A 2D sheet of Al4TaNb3Te16 was studied in DFT-PBE, where its work function equals 4.77 eV.
Within HSE06@PBE, a neutral As vacancy in In2Al2P3As (P1) (under +0.5% of biaxial strain in the (001) plane (on the ordered crystal's own axes), 32-atom cell) is found to have a theoretical widest gap near the Fermi level of 1.256 eV, a net spin moment of the cell of 1 μB and a largest spin moment on one atom of 0.096 μB.
Within HSE06@PBE, Cd3S2Se (P3m1) is found to have a theoretical band gap of 1.45 eV.
Within DFT-r2SCAN, the point defect Ar_i[0] in Mg2Sc (P6_3/mmc, #194) (Mg-rich limit, 24-atom supercell) is found to have a defect formation energy of 4.77 eV.
Within PBE+D3(BJ), BiSbSTe2 (R3m) is found to have an elastic constant C33 of 44.99 GPa and an elastic constant C44 of 28.18 GPa.
The (11-20) surface of MgZnO2 (P3m1) (4.9 Å film) was studied in DFT-PBE (remark: doubtful: it includes the strain energy of another functional's geometry), where its surface energy equals 1.35 J/m2.
Within PET-OMat-S (machine-learned potential), the GeSi5C2(11-20) surface (R3m, #160) (film 8.2 angstroms in thickness) is found to have a surface energy of 0.69 J/m2.
Within DFT-PBEsol, Nb2Mo3 (I4/mmm) is found to have a theoretical band gap of 0.00 eV.